Computed values

CoRh4ZnGa2 in #123 / r²SCAN with spin–orbit coupling / anisotropy constant K: 0.35 MJ/m³ / MAE: 0.23 meV per magnetic atom / anisotropy field: 2.4 T / κ (magnetic hardness): 1.82 / BH_max limit: 26 kJ/m³
NbFe2B2 in #139 / r²SCAN with spin–orbit coupling / anisotropy constant K: -0.11 MJ/m³ / MAE: -0.017 meV per magnetic atom
Sr2CoCuN in P4/mmm / r²SCAN with spin–orbit coupling / anisotropy constant K: -0.49 MJ/m³ / MAE: -0.31 meV per magnetic atom
Zr2CrPt in #123 / r²SCAN with spin–orbit coupling / anisotropy constant K: 0.16 MJ/m³ / MAE: 0.071 meV per magnetic atom
Ni2PtAu in #129 / r²SCAN with spin–orbit coupling / anisotropy constant K: 0.68 MJ/m³ / MAE: 0.12 meV per magnetic atom / anisotropy field: 4.2 T / κ (magnetic hardness): 2.25 / BH_max limit: 34 kJ/m³
Rh2PdPt9 in P4/mmm / r²SCAN with spin–orbit coupling / anisotropy constant K: -1.08 MJ/m³ / MAE: -0.61 meV per magnetic atom
Co2FeAl in #123 / r²SCAN with spin–orbit coupling / anisotropy constant K: -0.19 MJ/m³ / MAE: -0.018 meV per magnetic atom
CrPt5Sb in #123 / r²SCAN with spin–orbit coupling / anisotropy constant K: 13.3 MJ/m³ / MAE: 9.8 meV per magnetic atom / anisotropy field: 100 T / κ (magnetic hardness): 12.24 / BH_max limit: 22 kJ/m³
V6Mn5Ge in Immm / r²SCAN with spin–orbit coupling / anisotropy constant K: 0.060 MJ/m³ / MAE: 0.0055 meV per magnetic atom
ScMnNi in #74 / r²SCAN with spin–orbit coupling / anisotropy constant K: 0.60 MJ/m³ / MAE: 0.084 meV per magnetic atom / anisotropy field: 1.9 T / κ (magnetic hardness): 1.11 / BH_max limit: 121 kJ/m³
Cr2MnZnN in Amm2 / r²SCAN with spin–orbit coupling / anisotropy constant K: 0.51 MJ/m³ / MAE: 0.067 meV per magnetic atom
Sc3Co2IrSn3 in #189 / r²SCAN with spin–orbit coupling / anisotropy constant K: -0.34 MJ/m³ / MAE: -0.17 meV per magnetic atom
Cs2InCrCl6 in #225 / r²SCAN with spin–orbit coupling / anisotropy constant K: -0.0051 MJ/m³ / MAE: -0.0092 meV per magnetic atom
La2ScNi9 in #166 / r²SCAN with spin–orbit coupling / anisotropy constant K: -0.011 MJ/m³ / MAE: -0.0014 meV per magnetic atom
MgFe2P2 in #139 / r²SCAN with spin–orbit coupling / anisotropy constant K: 0.49 MJ/m³ / MAE: 0.098 meV per magnetic atom
FeIr3 in #47 / r²SCAN with spin–orbit coupling / anisotropy constant K: 3.42 MJ/m³ / MAE: 1.2 meV per magnetic atom
NaPbMoF6 in P-31c / r²SCAN with spin–orbit coupling / anisotropy constant K: 0.31 MJ/m³ / MAE: 0.28 meV per magnetic atom / anisotropy field: 3.2 T / κ (magnetic hardness): 2.58 / BH_max limit: 12 kJ/m³
CrGeTe3 in #148 / r²SCAN with spin–orbit coupling / anisotropy constant K: 0.010 MJ/m³ / MAE: 0.0090 meV per magnetic atom
FePd5Au6 in #71 / r²SCAN with spin–orbit coupling / anisotropy constant K: 0.39 MJ/m³ / MAE: 0.47 meV per magnetic atom / anisotropy field: 3.9 T / κ (magnetic hardness): 2.82 / BH_max limit: 12 kJ/m³
TiFeZn in #107 / r²SCAN with spin–orbit coupling / anisotropy constant K: 0.18 MJ/m³ / MAE: 0.046 meV per magnetic atom / anisotropy field: 1.6 T / κ (magnetic hardness): 1.65
Ni3Rh3Ir2 in C2/m / r²SCAN with spin–orbit coupling / anisotropy constant K: 0.89 MJ/m³ / MAE: 0.14 meV per magnetic atom / anisotropy field: 5.4 T / κ (magnetic hardness): 2.54 / BH_max limit: 35 kJ/m³
HfMnRhPt in #119 / r²SCAN with spin–orbit coupling / anisotropy constant K: 0.61 MJ/m³ / MAE: 0.25 meV per magnetic atom / anisotropy field: 1.8 T
Cs2MnPo2 in Ibam / r²SCAN with spin–orbit coupling / anisotropy constant K: 0.28 MJ/m³ / MAE: 0.39 meV per magnetic atom
VFeB in #63 / r²SCAN with spin–orbit coupling / anisotropy constant K: 0.35 MJ/m³ / MAE: 0.065 meV per magnetic atom / anisotropy field: 1.1 T / κ (magnetic hardness): 0.84
Ti4Mn3Cu in P4/mmm / r²SCAN with spin–orbit coupling / anisotropy constant K: -0.062 MJ/m³ / MAE: -0.014 meV per magnetic atom
VRhIrGa in #119 / r²SCAN with spin–orbit coupling / anisotropy constant K: 0.21 MJ/m³ / MAE: 0.14 meV per magnetic atom
La3YFe4O12 in #6 / r²SCAN with spin–orbit coupling / anisotropy constant K: 0.048 MJ/m³ / MAE: 0.018 meV per magnetic atom
Mn2Co3Ge in #65 / r²SCAN with spin–orbit coupling / anisotropy constant K: 0.097 MJ/m³ / MAE: 0.0084 meV per magnetic atom
NiPd2Pt2 in I4/mmm / r²SCAN with spin–orbit coupling / anisotropy constant K: -1.64 MJ/m³ / MAE: -0.73 meV per magnetic atom
TaFePd14 in #123 / r²SCAN with spin–orbit coupling / anisotropy constant K: -0.42 MJ/m³ / MAE: -0.62 meV per magnetic atom
Sc6Co5Ga in #71 / r²SCAN with spin–orbit coupling / anisotropy constant K: 0.022 MJ/m³ / MAE: 0.0054 meV per magnetic atom
BaNiS2 in #129 / r²SCAN with spin–orbit coupling / anisotropy constant K: 0.10 MJ/m³ / MAE: 0.056 meV per magnetic atom